First-principles data

InGaP2(100) [zincblende (110)]/CrN(100) junction by r2SCAN+rVV10 with HSE06 band edges => ΔE_v (InGaP2 relative to CrN) 0.18 eV, ΔE_c (InGaP2 relative to CrN) 0.35 eV
α-FeSi2 deposited on ZnO(0001) by r2SCAN with HSE06 band edges (remark: this method failed its lab check) => Φ_Bn -0.22 eV, Φ_Bp 2.71 eV
In0.5Al0.375Ga0.125As/AlAs1−xSbx (x = 0.875) heterojunction on a (001) InAs0.625P0.375 substrate by HSE06 + SOC => ΔE_c (AlAs0.125Sb0.875 relative to In0.5Al0.375Ga0.125As) 0.771 eV, ΔE_v (In0.5Al0.375Ga0.125As relative to AlAs0.125Sb0.875) -0.342 eV, calculated band gap E_g of In0.5Al0.375Ga0.125As 0.951 eV, calculated band gap E_g of AlAs0.125Sb0.875 1.380 eV
NiSi(111)/SiSe2(100) interface by r2SCAN+rVV10 (remark: this method failed a lab check: work of separation) => work of separation 0.51 J/m²
NiSi2 on Si(110), with segregated In by r2SCAN with HSE06 band edges (remark: this method failed its lab check) => Φ_Bn 0.55 eV, Φ_Bp 0.56 eV
TaSi2 deposited on Si(111), with Ga segregation by r2SCAN meta-GGA => interfacial energy per unit area (γ_int) 1.74 J/m²
NiSi deposited on Si(111), with Li segregation by r2SCAN meta-GGA => interfacial energy per unit area (γ_int) 0.92 J/m²
Ag(111)/GeSe(100) interface by r2SCAN+rVV10 => shortest interatomic distance across the interface 2.65 Å, interface dipole (ID) 0.22 eV
Cu2ZnSiTe4(110)/Si2CN4(100) junction by r2SCAN+rVV10 with HSE06 band edges => ΔE_v (Cu2ZnSiTe4 relative to Si2CN4) 2.24 eV, ΔE_c (Cu2ZnSiTe4 relative to Si2CN4) -2.65 eV
CuAu3(111) on a Ge4As2Te7(0001) substrate by r2SCAN+rVV10 with HSE06 band edges (remark: this method failed a lab check: a barrier's change between two metals on one substrate) => Φ_Bp 0.06 eV
Pt2Si on Cd2SeTe(001) by r2SCAN with HSE06 band edges (remark: this method failed a lab check: a barrier's change between two contacts on one III–V crystal; this method failed a lab check: a barrier's change between two nitrides or other such compounds on Si or Ge) => Φ_Bn -0.02 eV, Φ_Bp 1.12 eV
YF3(111)/CdTe(110) interface by r2SCAN+rVV10 => work of separation 0.54 J/m², shortest interatomic distance across the interface 2.29 Å, interface dipole (ID) -0.72 eV
a-Ba0.5Y0.5O1.07N0.12/Si interface by dielectric-dependent PBE0 (remark: a learned potential made the glass; this method failed its lab check) => calculated dielectric film band gap (E_g) 3.263 eV
amorphous SiO2/largely crystalline HfO2 with an oxide layer whose cations are 75% Lu and 25% Nb by r2SCAN with HSE06's opening (remark: a learned potential made the glass) => calculated slab E_g 4.433 eV
Lu(10-11)/CuAlSe2(101) interface by r2SCAN+rVV10 => shortest interatomic distance across the interface 2.60 Å, interface dipole (ID) -0.57 eV
NaInS2(10-11)/Y2O3(110) interface by r2SCAN+rVV10 => work of separation 0.85 J/m², shortest interatomic distance across the interface 2.14 Å, interface dipole (ID) 0.41 eV
crystalline W3TiN4 gate on a-HfSiO4 by r2SCAN meta-GGA (remark: a learned potential made the glass) => work function of the metal surface exposed by separating the interface 5.058 eV, unrelaxed work of separation 0.491 J/m²
InP(110)/hexagonal BN(0001) interface by r2SCAN+rVV10 => work of separation 0.25 J/m², shortest interatomic distance across the interface 3.40 Å, interface dipole (ID) 0.29 eV
amorphous SiO2/largely crystalline HfO2 with an oxide layer of 75% V and 25% Sc by r2SCAN meta-GGA (remark: a learned potential made the glass) => ΔV_th -0.127 V, additional thickness 3.277 Å, energy per cation relative to the crystalline oxide -0.112 eV
ML antimonene on a WSi2(110) electrode by r2SCAN+rVV10 with HSE06 band edges (remark: the sheet didn't stay whole; this method failed a lab check: a barrier's change between two contacts, against spectra) => Φ_Bn 0.798 eV, Φ_Bp 0.671 eV
Pd(110) on an AgInTe2(110) substrate by r2SCAN+rVV10 with HSE06 band edges (remark: this method failed a lab check: a barrier's change between two metals on one substrate) => Φ_Bn 0.23 eV, Φ_Bp 0.57 eV
MoC(11-20)/AlF3(10-11) interface by r2SCAN+rVV10 => shortest interatomic distance across the interface 2.18 Å, interface dipole (ID) -2.33 eV
BaBr2(001)/cubic ZrO2(111) junction by r2SCAN+rVV10 with HSE06 band edges => ΔE_v (BaBr2 relative to ZrO2) 1.04 eV, ΔE_c (BaBr2 relative to ZrO2) 1.23 eV
F-43m SiGe(110) on Fd-3m Si(110) by r2SCAN+rVV10 (remark: not checked against measurements) => ΔE_v (SiGe relative to Si) 0.42 eV, ΔE_c (SiGe relative to Si) 0.36 eV; vs observed: the interface of Si with Si0.5Ge0.5: valence band offset 360 meV (Si0.5Ge0.5's edge is the higher, film, strained, on unstrained Si (y = 0), error 60 meV, in situ x-ray photoemission), conduction band offset 185 meV (Si0.5Ge0.5's edge is the higher, film, 298 K, strain-symmetrized superlattice, I-V transport)